First-principles data

MnGe4Se5 in I4
functional: r2SCAN
remark: doubtful: it includes the strain energy of another functional's geometry
energy of formation: -0.28 eV/atom

NiAu2Sn4 in C2/m
functional: HSE06
remark: doubtful: it includes the strain energy of another functional's geometry
energy of formation: -0.16 eV/atom

LaCu2GaGe in P4/nmm
functional: HSE06
remark: doubtful: it includes the strain energy of another functional's geometry
energy of formation: -0.58 eV/atom

TiMo2S5Se in Cm, two-dimensional structure, 1 layer
functional: r2SCAN
remark: doubtful: it includes the strain energy of another functional's geometry
energy of formation: -1.02 eV/atom

Cu2InSb in Pmc21
functional: GAM
remark: doubtful: it relaxed to a cell whose proportions differ from the given one's by over 8%
energy of formation: 0.09 eV/atom

LaNdNi4Ge2Sb2 in Imma
functional: SevenNet-l3i5 (machine-learned potential)
energy of formation: -0.73 eV/atom

NiCu2Al2 in Cm
functional: optB86b-vdW
remark: doubtful: it includes the strain energy of another functional's geometry
energy of formation: -0.32 eV/atom

V4Fe5Ga in P4/mmm
functional: r2SCAN
remark: doubtful
energy of formation: -0.05 eV/atom

Sr8Mg in I4/mmm
functional: PBEsol
energy of formation: 0.02 eV/atom

CdSn2S3 in Imm2, two-dimensional structure, 1 layer
functional: HSE06
remark: doubtful: it includes the strain energy of another functional's geometry
energy of formation: -0.45 eV/atom

Ti4Ni2P3 in Amm2
functional: MACE-MPA-0 (machine-learned potential)
energy of formation: -1.05 eV/atom

tetragonal Y2Ge2O7
functional: LAK
remark: doubtful: it includes the strain energy of another functional's geometry
energy of formation: -2.90 eV/atom

Mn5Fe2Ni3 in Cmmm
functional: r2SCAN
remark: doubtful: this method may have relaxed the cell to another structure than the given one
energy of formation: -0.13 eV/atom

ZrIrAs in P-6m2
functional: PBEsol
energy of formation: -0.88 eV/atom

VSn3SSe7 in Pm
functional: r2SCAN+D3(BJ)
energy of formation: -0.52 eV/atom

Pb2SSe in Cmmm
functional: PBEsol
energy of formation: -0.55 eV/atom